DFT results

- Ru3IrO8 in C2/m, +1.5% biaxial strain in the (001) plane, other dimensions held: r²SCAN density of states within about 0.4 eV of the Fermi level 0.500 states/eV per atom, energy relative to the unstrained cell 9.114 meV/atom, mean in-plane stress, positive in tension 9.458 GPa
- trigonal PbSi5C3Ge3 in P3m1, trigonal, +2.25% uniaxial strain along [1-100]: r²SCAN density of states within about 0.4 eV of the Fermi level 0.086 states/eV per atom